Computed values

With DFT (PBEsol), we obtain for Cu3Ni3C2 (R32) a lattice constant a of 4.639 Å, a lattice constant c of 12.97 Å, a density of 8.053 g/cm³ and a mean distance to the nearest neighbour of 1.881 Å.

With r2SCAN meta-GGA, we obtain for Sr2HfNiO6 (Fm-3m, no. 225) a lattice constant a of 7.817 Å, a density of 7.070 g/cm³ and a mean distance to the nearest neighbour of 2.067 Å.

Calculations on Y3GaSe4S2 (P1, no. 1) (ε_biax = +3.6% in the (001) plane) with r2SCAN meta-GGA yield a lattice constant a of 6.894 Å, a lattice constant b of 9.059 Å, a lattice constant c of 8.573 Å, a density of 4.561 g/cm³, a mean distance to the nearest neighbour of 2.570 Å and a shortest distance from Ga to its first shell of neighbours of 2.304 Å.

With DFT (PBEsol), we obtain for CoPdNi4 (C2/m) (+3% uniaxial strain along [100]) a lattice constant a of 11.11 Å, a lattice constant b of 2.508 Å, a lattice constant c of 5.001 Å, a density of 9.807 g/cm³, a mean distance to the nearest neighbour of 2.449 Å and a shortest distance from Pd to its first shell of neighbours of 2.500 Å.